DFT results

Crystal, Space group, Functional, Remark, Result, observed
Pb2AsI, R3m, MACE-MPA-0 (machine-learned potential), -, "elastic stiffness coefficient c44 9.61 GPa; ν_H 0.335; polycrystalline longitudinal sound velocity 2.394 km/s; speed of sound (shear waves, polycrystal) 1.193 km/s; Debye temperature derived from elastic moduli 122.1 K", -
LaInF6, R-3, SevenNet-l3i5 (machine-learned potential), -, "elastic stiffness coefficient c44 24.52 GPa; ν_H 0.302; polycrystalline longitudinal sound velocity 3.889 km/s; speed of sound (shear waves, polycrystal) 2.072 km/s; Debye temperature derived from elastic moduli 248.6 K", -
LuSbO4, I41/a, HISS, doubtful: the cell is unstable against strain in DFT, "elastic stiffness coefficient c44 42.65 GPa; ν_H 0.357; polycrystalline longitudinal sound velocity 5.229 km/s; speed of sound (shear waves, polycrystal) 2.465 km/s; Debye temperature derived from elastic moduli 361.1 K", -
In2Ga5P3As4, R3m, PET-OMAD-S (machine-learned potential), -, "elastic stiffness coefficient c44 29.37 GPa; ν_H 0.279; H_V (empirical estimate) 5.110 GPa; polycrystalline longitudinal sound velocity 4.709 km/s; speed of sound (shear waves, polycrystal) 2.606 km/s; Debye temperature derived from elastic moduli 303.5 K", -
La2Rh4FeNiB2, I4/mmm, SevenNet-l3i5 (machine-learned potential), -, "elastic stiffness coefficient c44 22.14 GPa; ν_H 0.401; polycrystalline longitudinal sound velocity 4.460 km/s; speed of sound (shear waves, polycrystal) 1.810 km/s; Debye temperature derived from elastic moduli 245.8 K", -
Ru3Zn, P-6m2, MACE-MPA-0 (machine-learned potential), -, "elastic stiffness coefficient c44 98.99 GPa; ν_H 0.288; polycrystalline longitudinal sound velocity 6.118 km/s; speed of sound (shear waves, polycrystal) 3.338 km/s; Debye temperature derived from elastic moduli 461.0 K", -
ScW2B6, P6/mmm, DFT (PBEsol), -, "elastic stiffness coefficient c44 218.9 GPa; ν_H 0.232; polycrystalline longitudinal sound velocity 7.472 km/s; speed of sound (shear waves, polycrystal) 4.415 km/s; Debye temperature derived from elastic moduli 705.2 K", -
TiMoSi2C4, P3m1, PET-OMat-S (machine-learned potential), -, "elastic stiffness coefficient c44 44.21 GPa; ν_H 0.329; polycrystalline longitudinal sound velocity 7.964 km/s; speed of sound (shear waves, polycrystal) 4.018 km/s; Debye temperature derived from elastic moduli 588.7 K", -
HfTaGaC, P-3m1, PET-MAD-S 1.6 (machine-learned potential), -, "elastic stiffness coefficient c44 126.7 GPa; ν_H 0.229; polycrystalline longitudinal sound velocity 4.995 km/s; speed of sound (shear waves, polycrystal) 2.961 km/s; Debye temperature derived from elastic moduli 394.5 K", -
Zr2ZnN, R-3m, PET-OMat-S (machine-learned potential), -, "elastic stiffness coefficient c44 73.26 GPa; ν_H 0.247; polycrystalline longitudinal sound velocity 5.639 km/s; speed of sound (shear waves, polycrystal) 3.268 km/s; Debye temperature derived from elastic moduli 426.2 K", -
chalcopyrite CuGaSe2, I-42d, DFT (r2SCAN), -, "elastic stiffness coefficient c44 43.90 GPa; ν_H 0.299; polycrystalline longitudinal sound velocity 4.517 km/s; speed of sound (shear waves, polycrystal) 2.418 km/s; Debye temperature derived from elastic moduli 287.7 K", Debye temperature 275 K (chalcopyrite)
Be2Hg5Te7, R3m, DFT (PBEsol), -, "elastic stiffness coefficient c44 15.27 GPa; ν_H 0.341; polycrystalline longitudinal sound velocity 3.006 km/s; speed of sound (shear waves, polycrystal) 1.478 km/s; Debye temperature derived from elastic moduli 157.4 K", -